SiTe2 [No. 122] (carriers: electrons) was studied in PBEsol, with HSE06's band energies, where its electron mobility along the highest-mobility axis (full matrix elements) equals 74 cm² V⁻¹ s⁻¹, its μe ⊥ c (tetragonal, trigonal or hexagonal) equals 59 cm² V⁻¹ s⁻¹, its electron mobility along [001] (tetragonal) or [0001] (trigonal or hexagonal) equals 74 cm² V⁻¹ s⁻¹, its electron weighted mobility μw (mobility × DOS mass^(3/2)) equals 49 cm² V⁻¹ s⁻¹, its τm (electrons) equals 22 fs and its magnitude of the thermoelectric power α for electron doping of 10¹⁸ cm⁻³ within that model equals 430 μV/K.

Within PBE0, HfVF6 [Fm-3m] is found to have a calculated VBM–CBM gap of 4.74 eV.

the Hf2Si3(110) surface [No. 59] was studied in r2SCAN+rVV10, where its γ_surf equals 1.95 J m-2.

Within a photodiode's simulation (drift-diffusion, with HSE06's gap and carriers and r2SCAN+rVV10's spectrum), Cd4SnGe2SiAs8 [No. 3] is found to have a photodiode 3 dB bandwidth of 91.17 GHz, an efficiency-bandwidth product of 87.79 GHz, a photodiode saturation current density of 32167.2 A/cm² and a quantum efficiency under 850 nm illumination of 96 %.

GeSi8 [No. 11] was studied in HSE, where its calculated Eg^dir equals 1.29 eV, its calculated Eg^SOC equals 1.21 eV, its ρ equals 2.63 g/cm³ and its signed distance to the hull of all other phases (positive above) equals 36 meV/atom.

Within r²SCAN, Sm3Cu2O6 [No. 139] is found to have a shear modulus G of 50 GPa and an E-modulus of 136 GPa.

La2Lu(BO3)3 [No. 14] was studied in r²SCAN, where its calculated Eg^dir equals 5.07 eV.

Within r2SCAN+U, WMo2O6 [P42nm] is found to have a V/N of 11.7 A^3/atom.

A (11-1) slab of Ag2Ti2VO6(PO4) [No. 4] was studied in r2SCAN+rVV10 (remark: perhaps lowered by a distortion), where its γ_surf equals 0.89 J m-2.

Within Boltzmann equation in the hybrid HSE06, Ag2V2Te3 [No. 194] (temperature: 300) is found to have a mean frequency-normalised phonon linewidth at 300 K from HSE06 Boltzmann transport of 6.42 % and an off-diagonal fraction κOD/κL at 300 K from phonon Boltzmann transport at the HSE06 level of 20.11 %.

InSiPS [No. 160] was studied in HSE, where its smallest HSE06 direct gap between the first and second conduction bands near the band edge (up to 5 eV) equals 0.73 eV and its limited conduction-band DOS effective mass from HSE06 equals 1.26 mₑ.

Within r2SCAN+rVV10, CaNd2Te4 [No. 122] is found to have a formation energy from the elements of -1.76 eV per atom.